Calculated properties

Formula	System	Method	Net spin on all the Al atoms [electrons]	Net spin on all the Cu atoms [electrons]	Net spin on all the Ga atoms [electrons]	Net spin on all the O atoms [electrons]
corundum (aluminium oxide)	pair made of a gallium-for-aluminum substitution and an interstitial copper atom, charge +2, spin 1/2, about C1 symmetry	r2SCAN on HSE06 geometries	0.00	0.63	0.00	0.37